DFT results

Compound, Symmetry, Theory, Electron effective mass m* [m_e]
Zn4HgTe5, R3m, LDA, 0.06